Computed values

Calculations on Ge2Se8SnZr [Pmm2] with PBE+D3(BJ) yield a N(E) within ~0.4 eV of EF of 0.458 states/eV per atom.
With r2SCAN+D3(BJ), we obtain for MoNbReS8W [Pmm2] (biaxial ε∥ = +2%, (010) plane) a N(E) within ~0.4 eV of EF of 0.303 states/eV per atom, an E(ε) − E(0) of 10.88 meV/atom and a half-trace of the in-plane stress tensor (compression negative) of 4.957 GPa.
With GGA-PBEsol, we obtain for C4Ge3Si5 [Pm] a N(E) within ~0.4 eV of EF of 0.177 states/eV per atom.
With SCAN, we obtain for AsIr6P3Sc [P-6] a N(E) within ~0.4 eV of EF of 0.399 states/eV per atom.
With GGA-PBEsol, we obtain for CHf3N2 [P6_322] (biaxial ε∥ = +1.6%, (0001) plane) a N(E) within ~0.4 eV of EF of 0.289 states/eV per atom, an E(ε) − E(0) of 11.64 meV/atom and a half-trace of the in-plane stress tensor (compression negative) of 9.860 GPa.
With r²SCAN, we obtain for Zr2Pb4C3Ge3 [P3m1] a N(E) within ~0.4 eV of EF of 0.410 states/eV per atom.
With GFN1-xTB (tight binding), we obtain for NbS7SeW3 [Pm] (+1% uniaxial strain parallel to [100]) a N(E) within ~0.4 eV of EF of 0.327 states/eV per atom, an E(ε) − E(0) of 0.907 meV/atom and a uniaxial normal stress (compression negative) of 1.585 GPa.
With DFT-LDA, we obtain for Fe2MnNi5Pd4 [Pmm2] a N(E) within ~0.4 eV of EF of 1.870 states/eV per atom, a spin polarisation of the electronic states near the Fermi level of -9.95 % and a maximum site-projected spin moment of 3.002 μB.